Calculated properties

wüstite (iron(II) oxide), biaxial ε∥ = +2.4%, (111) plane / MACE-MPA-0 (machine-learned potential) / energy relative to the unstrained cell: 10.90 meV/atom / mean in-plane stress, positive in tension: 6.866 GPa
copper gallium tungsten oxide CuGaW2O8 (space group P2, no. 3), uniaxially strained by -2.4% along [001] / PBEsol / energy relative to the unstrained cell: 4.281 meV/atom / uniaxial stress, positive in tension: -5.341 GPa
pyrite-type palladium diselenide, uniaxially strained by -1% along [111] / PET-MAD-S 1.6 (machine-learned potential) / energy relative to the unstrained cell: 0.406 meV/atom / uniaxial stress, positive in tension: -0.647 GPa
ordered In0.5Ga0.5Se (space group P3m1, no. 156), uniaxially strained by +3% along [11-20] / PET-MAD-S 1.6+D3(BJ) (machine-learned potential) / energy relative to the unstrained cell: 4.794 meV/atom / uniaxial stress, positive in tension: 1.903 GPa
ordered Si0.5Ge0.5 (space group Ama2, no. 40), uniaxially strained by +1% along [010] / PBEsol / energy relative to the unstrained cell: 0.731 meV/atom / uniaxial stress, positive in tension: 1.085 GPa
ordered In0.5Ga0.5Sb (space group P3m1, no. 156), biaxial ε∥ = -3.6%, (10-10) plane / PBEsol / energy relative to the unstrained cell: 24.53 meV/atom / mean in-plane stress, positive in tension: -3.430 GPa
Fe2SbPSe6, sheet, +1.5% biaxial strain in its plane / SevenNet-l3i5 (machine-learned potential) / energy relative to the unstrained cell: 2.040 meV/atom / mean in-plane stress, positive in tension: 0.641 N/m
anatase-type zirconia, biaxial ε∥ = +1.5%, (001) plane / PBE / energy relative to the unstrained cell: 4.899 meV/atom / mean in-plane stress, positive in tension: 3.644 GPa
ordered BaZr0.5Ti0.5O3 (space group P4/mmm, no. 123), biaxial ε∥ = -0.5%, (100) plane / PBEsol / energy relative to the unstrained cell: 0.894 meV/atom / mean in-plane stress, positive in tension: -1.835 GPa
ruthenium nickel silicide RuNiSi2 (space group P2_1, no. 4), biaxial ε∥ = -0.8%, (100) plane / LDA / energy relative to the unstrained cell: 1.929 meV/atom / mean in-plane stress, positive in tension: -3.162 GPa
ordered MgSn0.5Ge0.5O3 (space group R3, no. 146), biaxial ε∥ = +1%, (0001) plane / rigid-ion Morse (force field) / energy relative to the unstrained cell: 2.614 meV/atom / mean in-plane stress, positive in tension: 3.869 GPa
BrClCsISn (space group P4/mmm, no. 123), uniaxially strained by +2.4% along [100] / PET-OMAD-S (machine-learned potential) / energy relative to the unstrained cell: 2.947 meV/atom / uniaxial stress, positive in tension: 0.970 GPa